Simulation summary

rutile MgF<sub>2</sub> [P4<sub>2</sub>/mnm] by PBE+D3 → high-frequency dielectric constant ε<sub>∞</sub> 2.01 [measured: electronic permittivity 1.9 (rutile)]
monazite NdPO<sub>4</sub> by LDA → high-frequency dielectric constant ε<sub>∞</sub> 3.59
Ga<sub>2</sub>BaSi<sub>2</sub>O<sub>8</sub> [C2/c] by revPBE → high-frequency dielectric constant ε<sub>∞</sub> 2.81
rock-salt CaSe [Fm-3m] by revPBE → high-frequency dielectric constant ε<sub>∞</sub> 5.47 [measured: electronic permittivity 5.04 (rock-salt)]
CsCl-type TlBr by HSE06+D3 → high-frequency dielectric constant ε<sub>∞</sub> 5.62 [measured: electronic permittivity 5.4 (square of refractive index)]
NbGdBa<sub>2</sub>O<sub>6</sub> double perovskite [I4/m] by RPBE → high-frequency dielectric constant ε<sub>∞</sub> 4.91
BeTe [F-43m], on the r2SCAN+D4 structure by r2SCAN → high-frequency dielectric constant ε<sub>∞</sub> 6.90 [measured: electronic permittivity 7 (zinc blende, 298 K, infrared reflection)]
rock-salt RbI by revPBE+D3 → high-frequency dielectric constant ε<sub>∞</sub> 2.72 [measured: electronic permittivity 2.63 (NaCl type)]